1. a free-standing (101) film of 6 cation layers cut from tetragonal (P42/nmc) HfO2, indexed on a 3.6 × 3.6 × 5.2 Å cell, bare, doped with 1 La for Hf and 1 interstitial H per 45 Å² cell, dopants in the second cation layer: LDA on r2SCAN+rVV10 geometries (remark: the same calculation in r2SCAN+rVV10 missed its lab check; the doped film is only metastable; the doped film is only metastable with the dopants in the middle) segregation energy E_seg relative to the centre of the film (negative if favourable) -0.844 eV per La
2. free-standing (-111) slab of monoclinic (P21/c) ZrO2 with 6 cation layers, La-doped in the first subsurface cation layer, 2 La on Zr sites and 1 oxygen vacancy per 44 Å², unpassivated: PBEsol on r2SCAN+rVV10 geometries (remark: the same calculation in r2SCAN+rVV10 missed its lab check) segregation energy E_seg relative to the centre of the film (negative if favourable) -0.263 eV per La